First-principles data

formula	symmetry	system	functional	remark	result
CsScCdI6	P312, no. 149	-	DFT (LDA)	-	G_Hill 4.09 GPa; Hill-averaged Young's modulus 11.15 GPa; C11 24.32 GPa; C12 12.49 GPa; C13 12.09 GPa
Ga2AlAsSb2	P3m1, no. 156	+1.5% uniaxial deformation along [0001]	DFT-PBEsol	-	density of states N(E) averaged over approximately EF ± 0.2 eV 0.035 states/eV per atom; strain energy Es 1.896 meV per atom; uniaxial stress σ (positive in tension) 1.514 GPa
Ra2LaMoO6	Fm-3m	-1.5% biaxial strain in the (001) plane, other dimensions held	DFT-r2SCAN	-	density of states N(E) averaged over approximately EF ± 0.2 eV 0.395 states/eV per atom; strain energy Es 7.916 meV per atom; direction-averaged in-plane stress σip (positive for tension) -5.393 GPa
Sc3GeSe2	Immm, no. 71	-	HSE12	without LO-TO splitting	top zone-centre optical mode 266 cm^-1